DFT results

formula & system & theory & remark & ²⁷Al principal hyperfine constant Aii (smallest in magnitude) [MHz] & aluminum-27 A-tensor principal value ranked second by magnitude [MHz] & largest-magnitude principal value of the ²⁷Al hyperfine tensor [MHz] \\
\hline
sapphire (Al2O3) & germanium–vacancy defect pair (Ge_{Al}–V_{Al}), charge 0, spin 1, about C1 symmetry, nucleus: Al with 6 O at 1.82 to 2.00 Å, 1.93 Å from the atom with the most spin & HSE06 & the ground state is unsure; the isotropic part lacks core polarization & -10.6 & -12.4 & -12.7 \\